Computed values

BLYP run on ZrTi2N3 (No. 139), under uniaxial strain of -0.75% in the [110] direction finished: DOS within ~0.2 eV of E_F = 0.419 states/eV per atom, energy difference ΔE with respect to the unstrained lattice = 0.794 meV per atom, stress along the uniaxial loading direction (positive for tension) = -3.368 GPa
HISS run on VCu (No. 123) finished: DOS within ~0.2 eV of E_F = 0.561 states/eV per atom, Fermi-surface average of v_F = 5.292 10⁵ m/s